Simulation summary

When trigonal Cu₅TeS₄ (space group #164) is calculated with r2SCAN+rVV10, the volume is 18.0 Å³ per atom. When tetragonal YZn₂MoO₆ (space group #142) is calculated with DFT-r2SCAN (remark: the magnetic order is undecided), the magnetic moment is 0.00 μB per atom. We ran DFT-r2SCAN on orthorhombic IrSiO₄ (space group #51) (remark: the magnetic order is undecided) and found that its magnetic moment is 0.00 μB per atom. When orthorhombic Ba₁₁Ir₃O₁₈(O₂)₂ (space group #20) is calculated with DFT-r2SCAN, the formation energy is -2.20 eV per atom.